{"formula": "K3LiMn2Br9", "sg": "P-3m1", "xc": "r2SCAN+U+rVV10", "net magnetic moment μ [μ_B/atom]": 0.60}
{"formula": "C10H2Cl4F3NO2", "sg": "P-1", "xc": "r2SCAN+rVV10", "occupation n_2p per N atom": 3.5, "normalized first moment of the occupied N 2p projected density of states about the VBM [eV]": -5.63, "occupation n_3p per Cl atom": 5.0, "normalized first moment of the occupied Cl 3p projected density of states about the VBM [eV]": -2.85, "occupation n_2p per F atom": 5.3, "normalized first moment of the occupied F 2p projected density of states about the VBM [eV]": -5.59}